Computed values

monoclinic ZrO2 (P21/c), Al on Zr's site next to interstitial F, charge -1, spin 1/2, about C1 symmetry, nucleus: Zr with 8 O at 2.05 to 2.36 Å, 2.23 Å from the atom with the most spin
functional: DD-PBE0 on HSE06 geometries
remark: this charge is never the stable one
e²qQ/h (⁹¹Zr): 24.5 MHz
site spin magnetisation (Voronoi-cell integration): -0.015 electrons

w-AlN, point defect Zr$_{\mathrm{Al}}$, charge 0, spin 1/2, about Cs symmetry, nucleus: Zr with 5 N at 2.06 to 2.74 Å, part of the defect and with the most spin
functional: DD-PBE0 on HSE06 geometries
remark: not checked against measurements
e²qQ/h (⁹¹Zr): -22.8 MHz

HfZrO$_4$ (Pc), point defect Co$_{\mathrm{Hf}}$, polar orthorhombic phase, Hf and Zr in alternate (001) planes, charge -1, spin 2, about C1 symmetry, nucleus: Zr with 7 O at 2.00 to 2.29 Å, 3.54 Å from the atom with the most spin
functional: PBEsol on HSE06 geometries
remark: not checked against measurements; the sign means little, as η is near 1
e²qQ/h (⁹¹Zr): -23.0 MHz

zircon-type ZrSiO$_4$, La$_{\mathrm{Zr}}$-V$_{\mathrm{O}}$ pair, charge +2, spin 1/2, about C1 symmetry, nucleus: Zr with 8 O at 2.05 to 2.31 Å, 2.12 Å from the atom with the most spin
functional: r2SCAN on HSE06 geometries
remark: the defect's images may have set the spin's place
e²qQ/h (⁹¹Zr): -23.1 MHz
site spin magnetisation (Voronoi-cell integration): -0.012 electrons